Randomly placed Mo atoms on Ti sites in TiSi2 in Fddd (2.9 per 100 lattice sites, or 9% of the Ti sites) was studied in PBEsol, where its typical Mo–Mo nearest-neighbor distance equals 4.45 angstrom, its typical distance d(Mo–Ti) to the closest Ti atom equals 3.17 angstrom, its typical distance d(Mo–Si) to the closest Si atom equals 2.54 angstrom, its typical Ti–Ti nearest-neighbor distance equals 3.17 angstrom, its typical distance d(Ti–Si) to the closest Si atom equals 2.53 angstrom and its typical Si–Si nearest-neighbor distance equals 2.51 angstrom.